Ca3Cu2Zn2Si4 [Immm] | DFT (r2SCAN) | real part of the dielectric function at 633 nm 0.86 | dielectric loss factor ε″ at 633 nm wavelength 8.9